DFT results

Crystal & Space group & System & Method & Remark & Result \\
\hline
ordered SrAgSi₀.₅Ge₀.₅ & Pmm2, No. 25 & - & PET-OMat-S (machine-learned potential) & doubtful: it relaxed to a cell whose proportions differ from the given one's by over 8% & bulk modulus K 44 GPa \\
ZrSi₃O₈ & Fmm2, No. 42 & - & DFT (PBEsol) & - & volume per atom 20.6 Å3/atom \\
ordered Ga₀.₅Al₀.₅As & P3m1, No. 156 & (0001)-plane biaxial strain: -1% & DFT (PBEsol) & - & E(ε) − E(0) 2.457 meV atom⁻¹; ⟨σ∥⟩ (tension positive) -1.695 GPa \\
Cd5S3SeTe & Imm2 & - & PET-OMat-S+D3(BJ) (machine-learned potential) & without LO-TO splitting & highest optical phonon frequency at Γ 270 cm-1 \\
Al₂YLaO₆ & P3̄m1, No. 164 & - & DFT (PBEsol) & - & orientationally averaged effective hole mass (harmonic average) 1.681 m_e \\
NiSc₃Ge₃ & Pnma, No. 62 & - & DFT (PBE) & - & volume per atom 17.8 Å3/atom \\
Sn₄C₉Si₃ & P3m1, No. 156 & - & rVV10 & - & DOS near EF (about ±0.4 eV) 0.161 states/eV per atom \\
Al4PSbAs2 & I-4 & +0.8% biaxial strain in the (110) plane & DFT (PBEsol) & doubtful & electron band mass 0.28 m_e \\